Relaxed structures from a DFT study of Cr on Ga's site in Ga3AlP4 (P-43m)

They can include metastable forms and reference structures, such as a clean host or a free molecule. Learned potentials proposed many of the starting structures, and made any amorphous part.

A periodic cell (Al6CrGa17P24, charge +3), relaxed in r2SCAN with forces of up to 0.10 eV/Å left:
48
Lattice="-5.4595 -5.4595 5.4595 -5.4595 5.4595 5.4595 -5.4595 0 -10.9189" pbc="T T T"
P -6.74 1.462 -6.911
Ga -8.158 -2.672 -5.494
Al -10.886 -0.002 -5.463
Al -5.403 0 -5.455
Ga -8.212 2.788 -5.428
P -6.805 -1.356 -4.108
P -9.541 1.355 -4.101
P -12.276 4.082 -4.094
P -9.646 -3.982 -3.997
P -12.218 -1.439 -4
Ga -8.148 0.017 -2.77
Cr -10.922 -2.714 -2.72
Ga -13.686 0.021 -2.689
Ga -2.723 -0.011 -2.729
Ga -10.911 2.731 -2.735
Ga -5.463 2.724 -2.701
P -6.808 -4.072 -1.387
P -9.618 -1.431 -1.447
P -4.084 -1.37 -1.373
P -12.289 1.366 -1.361
P -9.555 4.081 -1.367
P -6.825 1.347 -1.349
Ga -8.158 -2.768 0.019
Al -10.949 0.002 0.004
Al -5.442 -0.012 -0.004
Al -0.049 0.004 -0.006
Ga -8.179 2.717 0.011
P -6.823 -1.355 1.348
P -9.533 1.335 1.347
P -9.557 -4.072 1.376
P -12.279 -1.357 1.381
P -4.102 1.383 1.389
P -6.827 4.087 1.371
Ga -5.449 -2.732 2.696
Ga -8.188 -0.025 2.732
Ga -2.742 -0.026 2.675
Ga -10.88 2.722 2.703
Ga -13.628 -0.02 2.788
Ga -5.491 2.72 2.753
P -6.814 -4.068 4.082
P -9.554 -1.357 4.109
P -4.098 -1.361 4.084
P -6.839 1.334 4.113
P -4.114 4.105 4.109
Ga -8.221 -2.772 5.432
Ga -8.196 2.717 5.447
Al -10.934 -0.01 5.461
P -9.55 1.349 6.808

A periodic cell (Al6CrGa17P24, charge +1, atomic moments summing to 1.9 μB), relaxed in r2SCAN:
48
Lattice="-5.4595 -5.4595 5.4595 -5.4595 5.4595 5.4595 -5.4595 0 -10.9189" pbc="T T T"
P -6.806 1.393 -6.852
P -9.566 4.107 -6.81
Ga -8.178 -2.696 -5.472
Al -10.896 0.007 -5.463
Al -5.425 0.009 -5.465
Ga -8.196 2.763 -5.449
P -9.575 -4.059 -4.06
P -12.263 -1.386 -4.066
P -6.812 -1.352 -4.108
P -9.546 1.371 -4.1
Ga -8.167 0.016 -2.761
Cr -10.922 -2.716 -2.723
Ga -13.665 0.012 -2.701
Ga -2.73 -0.015 -2.73
Ga -10.917 2.734 -2.728
Ga -5.456 2.723 -2.722
P -9.571 -1.382 -1.393
P -4.093 -1.374 -1.365
P -12.289 1.37 -1.358
P -6.827 1.359 -1.362
P -9.547 4.085 -1.361
Ga -8.174 -2.755 0.006
Al -10.938 0.007 0.005
Al -5.458 -0.007 -0.006
Al -0.031 0.012 0.006
Ga -8.184 2.719 0.007
P -9.546 -4.091 1.371
P -12.283 -1.357 1.375
P -6.824 -1.367 1.357
P -9.546 1.35 1.361
P -4.102 1.364 1.365
P -6.822 4.086 1.368
Ga -5.456 -2.737 2.722
Ga -8.184 -0.013 2.729
Ga -2.73 -0.008 2.698
Ga -10.909 2.727 2.719
Ga -5.464 2.725 2.738
Ga -13.642 -0.004 2.761
P -6.829 -4.092 4.085
P -9.549 -1.363 4.098
P -4.092 -1.357 4.089
P -12.267 1.366 4.095
P -6.825 1.351 4.1
Ga -8.199 -2.754 5.449
Al -10.917 -0.009 5.466
Ga -8.19 2.718 5.453
P -9.548 1.357 6.821
P -6.824 4.084 6.82

A periodic cell (Al6CrGa17P24, charge -1, atomic moments summing to 3.2 μB), relaxed in r2SCAN:
48
Lattice="-5.4595 -5.4595 5.4595 -5.4595 5.4595 5.4595 -5.4595 0 -10.9189" pbc="T T T"
P -6.817 -1.34 -9.542
Ga -8.181 0.038 -8.163
P -9.53 -1.368 -6.819
P -6.86 1.409 -6.784
Al -10.9 -5.427 -5.451
Ga -8.142 -2.753 -5.49
Al -5.476 0.034 -5.468
Ga -8.233 2.706 -5.43
P -9.517 -4.05 -4.137
P -6.807 -1.367 -4.102
P -9.576 1.336 -4.068
Ga -5.475 2.729 -2.753
Cr -10.916 -2.722 -2.727
Ga -8.197 -0.041 -2.708
Ga -2.729 -0.009 -2.73
Ga -10.917 2.727 -2.729
P -6.815 -4.092 -1.355
P -4.093 -1.365 -1.355
P -12.257 1.336 -1.392
P -6.827 1.367 -1.373
P -9.557 4.12 -1.375
P -9.506 -1.406 -1.309
Ga -8.148 -2.72 0.04
Al -10.899 -0.034 -0.01
Al -5.465 0.006 0.004
Ga -8.198 2.739 -0.016
P -9.542 -4.096 1.369
P -12.303 -1.367 1.359
P -6.793 -1.358 1.4
P -9.554 1.369 1.359
P -4.101 1.368 1.355
P -6.822 4.093 1.357
Ga -13.653 0.039 2.703
Ga -8.187 0.012 2.73
Ga -10.916 2.729 2.732
Ga -5.459 2.728 2.729
Ga -5.44 -2.732 2.753
P -6.833 -4.097 4.089
P -9.581 -1.356 4.062
P -6.818 1.366 4.103
P -4.108 4.093 4.101
Ga -8.226 -2.722 5.418
Al -10.912 0.006 5.457
Al -5.473 -0.037 5.472
Ga -8.175 2.739 5.474
P -6.866 -1.413 6.771
P -9.546 1.366 6.832
Ga -8.175 -0.042 8.165

A periodic cell (Al6CrGa17P24, charge -3), relaxed in r2SCAN with forces of up to 0.14 eV/Å left:
48
Lattice="-5.4595 -5.4595 5.4595 -5.4595 5.4595 5.4595 -5.4595 0 -10.9189" pbc="T T T"
Ga -8.209 -0.007 -8.167
P -6.881 1.367 -6.795
Ga -8.201 -2.772 -5.464
Al -5.493 0.009 -5.469
Ga -8.212 2.728 -5.457
Al -10.893 -5.423 -5.441
Al -10.94 -0.047 -5.417
P -9.611 -3.995 -4.061
P -6.841 -1.371 -4.114
P -9.571 1.35 -4.084
P -12.154 -1.477 -4.013
Cr -10.992 -2.868 -2.672
Ga -8.239 -0.056 -2.699
Ga -2.738 0.005 -2.741
Ga -10.927 2.712 -2.732
Ga -5.459 2.724 -2.749
P -9.671 -1.482 -1.491
P -4.112 -1.373 -1.375
P -12.281 1.339 -1.397
P -6.829 1.376 -1.385
P -9.564 4.116 -1.379
Ga -8.233 -2.686 -0.066
Al -10.9 -0.059 -0.077
Al -5.47 0.019 -0.011
Ga -8.2 2.738 -0.026
P -9.551 -4.096 1.341
P -12.286 -1.366 1.345
P -6.834 -1.365 1.347
P -9.57 1.355 1.331
P -6.821 4.093 1.349
P -1.371 -1.351 1.362
P -4.1 1.359 1.354
Ga -5.47 -2.743 2.726
Ga -13.678 0.032 2.66
Ga -8.19 0.025 2.711
Ga -10.943 2.714 2.704
Ga -5.455 2.721 2.729
P -6.848 -4.096 4.095
P -9.548 -1.36 4.082
P -4.113 -1.385 4.101
P -12.292 1.355 4.087
P -6.818 1.357 4.095
P -4.108 4.104 4.098
Al -10.918 0.015 5.442
Ga -8.156 -2.679 5.498
Ga -8.188 2.735 5.454
P -9.552 1.364 6.817
Ga -8.142 -0.069 8.126

A periodic cell (Al6CrGa17P24, charge -3, atomic moments summing to 3.3 μB), relaxed in r2SCAN:
48
Lattice="-5.4595 -5.4595 5.4595 -5.4595 5.4595 5.4595 -5.4595 0 -10.9189" pbc="T T T"
P -6.817 -1.361 -9.553
Ga -8.18 -0.006 -8.139
P -9.563 -1.39 -6.801
P -6.83 1.341 -6.808
Al -5.49 0.001 -5.461
Ga -8.183 2.665 -5.478
Ga -8.193 -2.794 -5.441
P -9.55 -4.111 -4.104
P -6.822 -1.388 -4.085
P -9.566 1.354 -4.083
P -4.085 1.355 -4.106
Cr -10.922 -2.715 -2.723
Ga -5.468 -2.729 -2.713
Ga -8.19 -0.012 -2.703
Ga -2.73 -0.004 -2.73
Ga -10.918 2.708 -2.729
P -6.841 -4.101 -1.364
P -4.101 -1.347 -1.355
P -12.269 1.355 -1.372
P -6.802 1.385 -1.367
P -9.556 4.1 -1.366
P -9.524 -1.348 -1.342
Ga -8.191 -2.684 -0.004
Al -16.343 0.004 0.003
Al -10.885 -0.016 -0.014
Al -5.453 0.016 0.013
Ga -8.192 2.744 -0.007
P -12.272 -1.39 1.34
P -6.805 -1.341 1.388
P -9.558 1.379 1.371
P -4.072 1.358 1.366
P -6.818 4.112 1.358
Ga -10.907 -2.719 2.705
Ga -13.653 -0.002 2.679
Ga -8.187 0.014 2.73
Ga -5.444 2.734 2.713
Ga -5.467 -2.722 2.754
P -6.829 -4.106 4.104
P -9.572 -1.339 4.076
P -6.813 1.381 4.086
P -4.089 4.075 4.086
Ga -8.183 -2.687 5.46
Al -10.923 0.016 5.45
Al -5.487 -0.014 5.472
Ga -8.181 2.745 5.464
P -6.846 -1.351 6.797
P -9.569 1.384 6.825
Ga -8.179 -0.011 8.158

A periodic cell (Al6CrGa17P24, charge -2, atomic moments summing to 3.6 μB), relaxed in r2SCAN:
48
Lattice="-5.4595 -5.4595 5.4595 -5.4595 5.4595 5.4595 -5.4595 0 -10.9189" pbc="T T T"
P -6.822 -1.362 -9.551
Ga -8.182 -0.011 -8.138
P -9.566 -1.387 -6.801
P -6.834 1.338 -6.813
Al -5.494 0.001 -5.468
Ga -8.178 2.679 -5.48
Ga -8.196 -2.779 -5.439
P -9.54 -4.119 -4.104
P -6.824 -1.381 -4.083
P -9.559 1.358 -4.086
Cr -10.918 -2.718 -2.727
Ga -5.472 -2.73 -2.715
Ga -8.193 -0.01 -2.705
Ga -2.728 0.003 -2.73
Ga -10.917 2.715 -2.73
P -6.839 -4.098 -1.364
P -4.098 -1.359 -1.356
P -12.274 1.359 -1.373
P -6.8 1.384 -1.371
P -9.553 4.098 -1.367
P -9.525 -1.34 -1.344
Ga -8.193 -2.688 -0.008
Al -16.34 0.001 0.011
Al -10.891 -0.014 -0.02
Al -5.454 0.017 0.012
Ga -8.19 2.733 -0.01
P -12.269 -1.388 1.341
P -9.543 -4.102 1.351
P -6.811 -1.351 1.387
P -9.561 1.383 1.372
P -4.075 1.36 1.366
P -6.818 4.101 1.356
Ga -10.904 -2.724 2.705
Ga -13.651 -0.01 2.68
Ga -8.187 0.025 2.73
Ga -5.442 2.733 2.715
Ga -5.47 -2.727 2.754
P -6.831 -4.104 4.108
P -9.563 -1.35 4.075
P -6.811 1.384 4.086
P -4.089 4.082 4.085
Al -10.921 0.017 5.449
Ga -8.18 -2.689 5.467
Al -5.484 -0.014 5.48
Ga -8.183 2.733 5.467
P -6.848 -1.343 6.804
P -9.573 1.384 6.829
Ga -8.179 -0.009 8.162

A periodic cell (Al6CrGa17P24, atomic moments summing to 2.6 μB), relaxed in r2SCAN:
48
Lattice="-5.4595 -5.4595 5.4595 -5.4595 5.4595 5.4595 -5.4595 0 -10.9189" pbc="T T T"
P -6.822 -1.343 -9.547
P -6.886 1.414 -6.774
Al -10.917 -5.431 -5.453
Ga -8.136 -2.715 -5.51
Al -5.458 0.03 -5.467
Al -10.911 -0.018 -5.438
Ga -8.237 2.745 -5.411
P -9.483 -4.054 -4.147
P -12.258 -1.398 -4.053
P -6.809 -1.355 -4.109
P -9.57 1.363 -4.072
Cr -10.914 -2.832 -2.733
Ga -13.648 -0.012 -2.722
Ga -8.189 -0.014 -2.738
Ga -2.728 -0.009 -2.73
Ga -10.917 2.742 -2.729
Ga -5.456 2.723 -2.729
P -9.583 -1.398 -1.4
P -4.094 -1.368 -1.363
P -12.263 1.363 -1.388
P -6.831 1.361 -1.369
P -9.551 4.117 -1.372
Ga -8.187 -2.736 -0.009
Al -10.922 -0.015 -0.016
Al -5.464 0 -0.004
Ga -8.192 2.734 -0.007
P -9.543 -4.092 1.368
P -12.28 -1.365 1.37
P -6.826 -1.365 1.36
P -9.549 1.355 1.353
P -4.106 1.366 1.363
P -6.82 4.09 1.365
Ga -5.458 -2.734 2.729
Ga -13.631 0.016 2.723
Ga -8.187 -0.003 2.73
Ga -2.738 0.019 2.736
Ga -10.911 2.729 2.718
Ga -5.463 2.726 2.741
P -6.83 -4.091 4.091
P -9.55 -1.365 4.101
P -4.093 -1.363 4.092
P -12.266 1.368 4.097
P -6.823 1.352 4.109
P -4.109 4.103 4.108
Ga -8.187 -2.736 5.468
Al -10.912 0.001 5.465
Ga -8.181 2.734 5.466
P -9.544 1.363 6.829

A periodic cell (Al6CrGa17P24, charge +2, atomic moments summing to 1.3 μB), relaxed in r2SCAN with forces of up to 0.12 eV/Å left:
48
Lattice="-5.4595 -5.4595 5.4595 -5.4595 5.4595 5.4595 -5.4595 0 -10.9189" pbc="T T T"
P -9.54 -1.362 -6.83
P -6.797 1.404 -6.849
Ga -8.164 -2.717 -5.47
Al -10.882 0 -5.459
Al -5.414 -0.009 -5.471
Ga -8.194 2.751 -5.457
P -9.574 -4.046 -4.069
P -12.26 -1.378 -4.076
P -6.802 -1.355 -4.114
P -9.53 1.372 -4.1
P -12.276 4.083 -4.096
Ga -8.162 0.001 -2.764
Cr -10.92 -2.721 -2.728
Ga -13.654 -0.002 -2.705
Ga -2.719 -0.015 -2.733
Ga -10.906 2.723 -2.737
Ga -5.449 2.713 -2.718
P -9.566 -1.378 -1.394
P -4.082 -1.372 -1.375
P -12.282 1.375 -1.372
P -6.821 1.354 -1.364
P -9.539 4.085 -1.374
Ga -8.174 -2.745 -0.006
Al -10.936 0 -0.006
Al -5.454 -0.019 -0.008
Al -0.023 -0.004 0.005
Ga -8.184 2.713 -0.005
P -9.543 -4.08 1.36
P -12.275 -1.361 1.368
P -6.821 -1.37 1.355
P -9.539 1.345 1.353
P -4.093 1.368 1.365
P -6.822 4.087 1.363
Ga -5.448 -2.746 2.713
Ga -8.182 -0.02 2.728
Ga -2.737 -0.025 2.69
Ga -10.899 2.712 2.72
Ga -5.47 2.711 2.733
Ga -13.626 -0.018 2.753
P -6.817 -4.08 4.089
P -9.539 -1.368 4.101
P -6.826 1.343 4.1
P -12.27 1.368 4.091
Ga -8.188 -2.751 5.455
Al -10.911 -0.016 5.46
Ga -8.182 2.715 5.455
P -9.535 1.353 6.819
P -9.561 -1.355 9.56

A periodic cell (Al12CrGa35P48, charge +1, atomic moments summing to 1.9 μB), relaxed in r2SCAN:
96
Lattice="5.4595 10.9189 5.4595 5.4595 5.4595 -10.9189 -5.4595 10.9189 -5.4595" pbc="T T T"
P 1.353 17.779 -14.997
Ga 2.737 16.381 -13.627
P 4.1 12.274 -12.272
P 1.364 15.012 -12.287
P 4.093 23.202 -12.279
Al 0 10.919 -10.917
Ga 2.736 13.651 -10.915
Al 0.02 16.384 -10.918
Ga 2.738 19.098 -10.912
P 1.371 12.279 -9.554
P -1.366 15.026 -9.563
P 4.095 15.022 -9.556
P 1.364 17.752 -9.552
P 4.091 20.481 -9.559
P 4.134 9.523 -9.505
Cr 5.47 8.173 -8.172
Ga -2.736 10.925 -8.191
Ga 2.729 10.935 -8.161
Ga 0.002 13.662 -8.187
Ga 5.462 13.663 -8.188
Ga 2.735 16.384 -8.186
Ga 5.461 19.11 -8.188
Ga 2.73 21.842 -8.19
Ga 5.458 24.562 -8.19
P 6.804 9.542 -6.857
P 4.102 6.854 -6.839
P 1.355 9.565 -6.828
P -1.374 12.291 -6.821
P 4.1 12.3 -6.821
P 1.366 15.024 -6.825
P 6.826 15.024 -6.824
P 4.094 17.753 -6.822
P 1.367 20.481 -6.827
P 6.833 20.481 -6.818
P 4.096 23.206 -6.822
Ga 2.731 2.732 -5.461
Ga -2.732 8.192 -5.461
Al -0.004 10.931 -5.452
Al 5.441 10.924 -5.461
Ga 8.184 13.65 -5.465
Ga -2.72 13.687 -5.471
Ga 2.728 13.661 -5.457
Al 0.007 16.391 -5.46
Al 5.455 16.382 -5.465
Al 10.899 16.386 -5.459
Ga 2.729 19.116 -5.458
Ga 8.189 19.097 -5.462
Ga 2.718 8.227 -5.45
P 1.365 6.83 -4.106
P -1.372 9.562 -4.095
P 4.095 9.563 -4.088
P 1.364 12.294 -4.098
P 6.824 12.281 -4.105
P -1.358 15.024 -4.093
P 4.095 15.024 -4.095
P 9.554 15.013 -4.095
P 1.367 17.753 -4.093
P 6.816 17.755 -4.098
P 4.092 20.484 -4.094
Ga 8.18 16.378 -2.755
Ga -2.73 5.464 -2.73
Ga 2.736 5.473 -2.734
Ga 0.003 8.197 -2.725
Ga 5.461 8.195 -2.723
Ga 2.729 10.934 -2.727
Ga 0.007 13.656 -2.728
Ga 5.456 13.65 -2.737
Ga 2.73 16.386 -2.728
Ga -0.003 19.114 -2.731
Ga 5.449 19.114 -2.731
P 1.362 4.105 -1.375
P 4.096 6.831 -1.363
P 1.366 9.565 -1.367
P -1.356 12.291 -1.363
P 4.1 12.29 -1.362
P 1.367 15.021 -1.366
P 6.832 15.021 -1.372
P 4.097 17.75 -1.363
P 1.36 20.487 -1.356
Al 0.024 5.462 0.009
Ga 2.735 8.201 -0.004
Al 0.008 10.923 0.006
Al 5.463 10.921 -0.002
Ga 2.733 13.656 -0.002
Al 0.003 16.377 -0.001
Al 5.458 16.38 -0.006
P 1.366 6.842 1.363
P 4.094 9.564 1.366
P 1.367 12.295 1.362
P 6.822 12.29 1.36
P 4.094 15.023 1.364
P 1.364 17.748 1.361
Ga 2.739 5.479 2.705
Ga 2.727 10.925 2.726
Ga 5.461 13.654 2.72
P 4.097 12.293 4.089

A periodic cell (Al12CrGa35P48, charge -1, atomic moments summing to 3.1 μB), relaxed in r2SCAN:
96
Lattice="5.4595 10.9189 5.4595 5.4595 5.4595 -10.9189 -5.4595 10.9189 -5.4595" pbc="T T T"
Ga 2.727 10.926 -13.645
Ga 0.001 13.671 -13.649
Ga 2.728 21.804 -13.622
P 4.093 12.285 -12.275
P 1.364 15.043 -12.291
Al 5.433 10.881 -10.909
Ga 2.719 13.653 -10.93
Al -0.026 16.401 -10.926
Ga 2.758 19.113 -10.895
P 4.063 9.517 -9.59
P 1.362 12.288 -9.566
P 6.82 12.254 -9.553
P -1.366 15.014 -9.552
P 4.092 15.007 -9.554
P 1.366 17.742 -9.556
P 6.818 17.739 -9.557
P 4.114 20.478 -9.539
Ga 2.731 5.495 -8.159
Cr 5.45 8.172 -8.17
Ga -2.723 10.925 -8.191
Ga 2.734 10.886 -8.226
Ga 0.006 13.647 -8.206
Ga 5.458 13.626 -8.192
Ga 2.727 16.377 -8.192
Ga 0 19.103 -8.192
Ga 5.46 19.109 -8.189
Ga 2.732 21.843 -8.192
P 4.045 6.845 -6.763
P 6.87 9.506 -6.798
P 1.363 9.552 -6.827
P -1.333 12.279 -6.846
P 4.099 12.251 -6.832
P 1.373 15.003 -6.83
P 6.821 15.008 -6.832
P 4.099 17.737 -6.826
P 1.366 20.474 -6.827
P 6.806 20.477 -6.844
P 4.096 23.212 -6.828
Ga 2.729 2.735 -5.46
Ga -2.729 8.196 -5.459
Al 0.002 10.908 -5.467
Al 5.486 10.872 -5.478
Ga -2.7 13.635 -5.49
Ga 2.736 13.624 -5.469
Ga 8.2 13.659 -5.453
Al 0.008 16.365 -5.461
Al 5.46 16.368 -5.458
Ga 2.736 19.107 -5.463
Ga 8.168 19.121 -5.48
Al 5.459 21.841 -5.467
Ga 2.693 8.172 -5.429
Al -5.433 10.956 -5.444
P 1.332 6.819 -4.07
P 4.089 9.549 -4.095
P -1.361 9.555 -4.095
P -4.053 12.332 -4.129
P 1.364 12.274 -4.096
P 6.819 12.282 -4.106
P -1.357 15.012 -4.101
P 4.091 15.002 -4.099
P 9.554 15.046 -4.089
P 1.363 17.746 -4.103
P 6.816 17.742 -4.106
P 4.096 20.476 -4.099
Ga -2.735 10.953 -2.759
Ga -0.002 2.729 -2.729
Ga 2.722 5.454 -2.732
Ga -0.019 8.186 -2.721
Ga 2.731 10.908 -2.728
Ga -0.001 13.642 -2.731
Ga 5.462 13.641 -2.729
Ga 2.729 16.377 -2.736
Ga 0.005 19.112 -2.726
Ga 5.462 19.105 -2.732
P 1.366 4.092 -1.369
P 4.101 6.813 -1.365
P 1.364 9.543 -1.362
P -1.354 12.278 -1.358
P 4.091 12.28 -1.363
P 1.364 15.016 -1.368
P 6.814 15.013 -1.366
P -1.358 17.749 -1.364
P 4.092 17.741 -1.366
P 1.365 20.485 -1.367
Ga 2.724 8.165 0.003
Al 0.001 10.907 -0.001
Al 5.457 10.912 -0.002
Ga 2.725 13.646 0.001
Al 0.003 16.382 0.003
Al 5.454 16.375 0.004
P 4.09 9.546 1.36
P 6.819 12.282 1.358
P 4.085 15.014 1.364
P 1.362 17.753 1.363
Ga 2.733 10.918 2.729
P 4.091 12.284 4.092

A periodic cell (Al12CrGa35P48, charge -2, atomic moments summing to 3.6 μB), relaxed in r2SCAN:
96
Lattice="5.4595 10.9189 5.4595 5.4595 5.4595 -10.9189 -5.4595 10.9189 -5.4595" pbc="T T T"
Ga 2.729 10.918 -13.637
Ga 0.002 13.66 -13.649
Ga 2.724 21.821 -13.612
P 1.366 15.027 -12.29
P 4.084 17.738 -12.285
Ga 2.751 8.225 -10.895
Al 5.426 10.884 -10.899
Ga 2.717 13.643 -10.933
Al -0.038 16.383 -10.937
Ga 2.716 19.142 -10.939
Al 5.459 21.837 -10.918
P 4.089 9.556 -9.555
P 1.353 12.291 -9.563
P 4.09 15.008 -9.559
P 1.36 17.741 -9.577
P 6.812 17.731 -9.554
P -1.367 15.005 -9.539
P 4.105 20.472 -9.548
Ga 0.018 8.178 -8.189
Cr 5.464 8.162 -8.169
Ga -2.714 10.92 -8.185
Ga 2.74 10.896 -8.233
Ga -0.002 13.638 -8.203
Ga 5.456 13.63 -8.193
Ga 2.719 16.381 -8.203
Ga 5.461 19.118 -8.188
Ga 2.73 21.841 -8.197
Ga 2.734 5.462 -8.145
P 4.064 6.793 -6.797
P 1.381 9.544 -6.828
P 6.846 9.569 -6.814
P -1.33 12.274 -6.836
P 4.094 12.264 -6.829
P 1.364 15.007 -6.834
P 6.824 15.007 -6.829
P 4.103 17.73 -6.831
P 9.557 17.737 -6.806
P 1.364 20.466 -6.831
P 6.816 20.468 -6.83
P 4.096 23.202 -6.824
Ga 2.73 2.731 -5.455
Ga 2.731 8.134 -5.466
Ga -2.724 8.192 -5.459
Al 0.013 10.895 -5.474
Al 5.492 10.89 -5.479
Ga -2.732 13.595 -5.453
Ga 2.734 13.633 -5.471
Al -0.007 16.356 -5.461
Al 5.471 16.374 -5.451
Ga 2.738 19.099 -5.468
Al 5.463 21.833 -5.462
Al -0.005 5.45 -5.444
Al -5.419 10.927 -5.441
Ga 8.202 13.649 -5.449
P 1.343 6.813 -4.072
P -1.342 9.541 -4.1
P 4.09 9.546 -4.11
P -4.071 12.264 -4.117
P 1.362 12.276 -4.101
P 6.812 12.292 -4.092
P -1.375 15.008 -4.099
P 4.092 15.005 -4.097
P 9.553 15.027 -4.091
P 1.361 17.736 -4.111
P 6.836 17.735 -4.099
P 4.098 20.463 -4.097
Ga -2.739 10.926 -2.775
Ga 0 2.72 -2.712
Ga 2.716 5.444 -2.725
Ga -0.012 8.174 -2.73
Ga 5.456 8.179 -2.747
Ga 2.729 10.9 -2.739
Ga -0.014 13.638 -2.734
Ga 5.456 13.64 -2.717
Ga 2.73 16.377 -2.733
Ga 0.016 19.107 -2.732
P 1.368 4.083 -1.352
P -1.359 6.825 -1.362
P 4.098 6.816 -1.366
P 1.358 9.546 -1.368
P 4.085 12.271 -1.364
P 1.362 15.009 -1.371
P 6.797 14.998 -1.353
P 4.097 17.736 -1.363
P -1.344 17.757 -1.368
P 1.374 20.468 -1.383
Ga 2.721 8.173 0.002
Al -0.013 10.915 -0.012
Al 5.461 10.91 -0.001
Ga 2.721 13.638 0.004
P 1.362 6.807 1.361
P 4.094 9.548 1.361
P 6.822 12.277 1.363
P 4.086 15.002 1.37
P 1.366 17.742 1.364
Ga 2.739 10.922 2.739

A periodic cell (Al12CrGa35P48, atomic moments summing to 2.6 μB), relaxed in r2SCAN:
96
Lattice="5.4595 10.9189 5.4595 5.4595 5.4595 -10.9189 -5.4595 10.9189 -5.4595" pbc="T T T"
Ga 2.729 10.925 -13.644
Ga -0.001 13.658 -13.649
P 4.093 12.276 -12.263
P 1.357 15.035 -12.29
P 4.089 23.199 -12.285
Ga 2.746 8.192 -10.908
Al 0.005 10.921 -10.92
Al 5.466 10.898 -10.903
Ga 2.726 13.655 -10.924
Al -0.015 16.393 -10.915
Al 5.457 16.383 -10.916
Ga 2.719 19.113 -10.926
P 1.38 12.278 -9.563
P -1.366 15.014 -9.552
P 4.091 15.019 -9.557
P 1.359 17.749 -9.555
P 4.09 20.478 -9.559
P 6.82 23.207 -9.555
P 4.145 9.515 -9.503
Ga 2.734 5.482 -8.18
Cr 5.476 8.071 -8.177
Ga -0.005 8.192 -8.187
Ga -2.727 10.923 -8.195
Ga 2.744 10.905 -8.186
Ga 8.176 10.905 -8.194
Ga 0.019 13.648 -8.206
Ga 5.459 13.651 -8.19
Ga 2.732 16.386 -8.191
Ga 5.46 19.11 -8.188
Ga 2.729 21.845 -8.193
P 6.78 9.535 -6.854
P -1.335 12.283 -6.853
P 4.038 6.872 -6.753
P 1.356 9.561 -6.822
P 4.094 12.289 -6.824
P 1.367 15.02 -6.833
P 6.824 15.019 -6.826
P 4.096 17.749 -6.823
P 1.365 20.48 -6.829
P 6.832 20.476 -6.819
P 4.099 23.206 -6.825
Ga 2.732 2.732 -5.46
Al -0.005 5.459 -5.456
Ga -2.731 8.191 -5.459
Al -5.445 10.929 -5.468
Al -0.001 10.923 -5.459
Al 5.447 10.906 -5.466
Ga -2.681 13.663 -5.516
Ga 2.73 13.654 -5.464
Ga 8.191 13.654 -5.458
Al 0.005 16.38 -5.463
Al 5.46 16.381 -5.461
Ga 2.73 19.113 -5.461
Ga 2.676 8.206 -5.408
P -4.039 12.322 -4.173
P 1.33 6.827 -4.07
P -1.368 9.558 -4.093
P 4.083 9.562 -4.084
P 1.364 12.291 -4.099
P 6.818 12.284 -4.105
P -1.359 15.021 -4.102
P 4.095 15.019 -4.097
P 9.559 15.034 -4.093
P 1.365 17.747 -4.102
P 6.82 17.751 -4.097
P 4.095 20.479 -4.101
Ga 0.002 2.732 -2.734
Ga 2.728 5.468 -2.732
Ga -0.017 8.191 -2.709
Ga 5.455 8.194 -2.727
Ga -2.734 10.94 -2.744
Ga 2.726 10.928 -2.723
Ga 0.003 13.654 -2.732
Ga 5.46 13.651 -2.731
Ga 2.729 16.383 -2.731
Ga -0.002 19.105 -2.733
P 1.368 4.101 -1.376
P 4.095 6.827 -1.362
P 1.359 9.561 -1.362
P -1.363 12.291 -1.367
P 4.096 12.289 -1.361
P 1.365 15.021 -1.366
P 6.827 15.021 -1.367
P 4.095 17.744 -1.363
P 1.366 20.473 -1.372
Ga 2.727 8.192 0
Al 5.459 10.917 -0.001
Ga 2.729 13.653 0
Al -0.001 16.38 -0.001
P 1.362 6.828 1.361
P 4.093 9.558 1.365
P 1.362 12.29 1.361
P 6.822 12.286 1.358
P 4.089 15.018 1.366
Ga 2.728 10.924 2.728
P 4.099 12.287 4.092

A periodic cell (Al6CrGa17P24, atomic moments summing to 2.6 μB), relaxed in r2SCAN:
48
Lattice="-5.4595 -5.4595 5.4595 -5.4595 5.4595 5.4595 -5.4595 0 -10.9189" pbc="T T T"
Ga -8.181 0.01 -8.193
P -6.793 1.399 -6.875
P -9.532 -1.366 -6.813
Al -5.446 0.023 -5.487
Ga -8.198 2.718 -5.474
Al -10.931 -5.437 -5.432
Ga -8.179 -2.739 -5.445
P -6.8 -1.357 -4.109
P -9.551 1.341 -4.095
P -4.09 1.363 -4.091
P -12.285 4.089 -4.088
P -9.594 -4.051 -4.043
Ga -5.477 2.728 -2.752
Cr -10.921 -2.589 -2.719
Ga -8.174 -0.018 -2.73
Ga -2.729 -0.008 -2.73
Ga -10.918 2.717 -2.73
P -4.085 -1.372 -1.358
P -12.285 1.343 -1.363
P -6.818 1.359 -1.371
P -9.55 4.091 -1.372
P -9.477 -1.394 -1.296
Al -10.907 -0.015 0.002
Al -5.456 -0.006 0.001
Ga -8.189 2.722 -0.012
Ga -8.131 -2.745 0.053
P -12.305 -1.364 1.352
P -6.79 -1.363 1.398
P -9.546 1.362 1.36
P -4.105 1.364 1.365
P -6.831 4.087 1.359
Ga -5.438 -2.734 2.75
Ga -13.656 0.016 2.731
Ga -8.187 -0.004 2.73
Ga -10.905 2.729 2.726
Ga -5.469 2.729 2.733
P -6.825 -4.098 4.089
P -9.583 -1.363 4.062
P -12.269 1.365 4.095
P -6.826 1.36 4.1
P -4.115 4.103 4.109
Ga -8.242 -2.747 5.404
Al -10.919 -0.007 5.459
Al -5.467 -0.018 5.459
Ga -8.184 2.721 5.468
P -6.893 -1.403 6.759
P -9.554 1.358 6.828
Ga -8.198 -0.02 8.187
